Calculated properties

[DFT (PBEsol)] Mg₂TeSe (P4/mmm): volume = 23 Å³/atom
[N12] Sn4STe3 (R-3m): volume = 29 Å³/atom
[rMS-RPBEl] HfZrTi₂As₂ (I4mm), at 2.5 GPa: volume = 17 Å³/atom
[r2SCAN meta-GGA] CrAg₈ (I4/mmm): lattice constant a = 8.693 Å, lattice constant c = 4.099 Å, density = 9.809 g/cm³, mean distance to the nearest neighbour = 2.886 Å
[PET-OMat-S (machine-learned potential)] SnGeSi₄ (P3m1), at 2 GPa: volume = 23 Å³/atom
[HSE06 hybrid DFT] η-AuSn₄ (Ccce), -3% uniaxial strain along [100]: density of states within about 0.2 eV of the Fermi level = 0.367 states/eV per atom, uniaxial stress, positive in tension = -2.054 GPa
[DFT (PBEsol)] Pt₂PdB (Imma): calculated band gap = 0.0 eV
[AM05] SrHOBr (P6₃mc): calculated smallest direct gap = 4.471 eV
[r2SCAN meta-GGA] TiMo₄Al₃ (I4/mmm): lowest optical phonon at the zone centre (negative if imaginary) = 96.45 cm⁻¹
[optB88-vdW] CoNi₅ (P4/mmm): volume = 11 Å³/atom
[HSE06 hybrid DFT] HfZrO₄ (Pc) (remark: doubtful: it includes the strain energy of another functional's geometry): energy of mixing from HfO2 and ZrO2 in the Pca21 structure = 0.347 meV/atom
[r2SCAN meta-GGA] CaScPt₂Ga₂ (P3̄m1): volume = 19 Å³/atom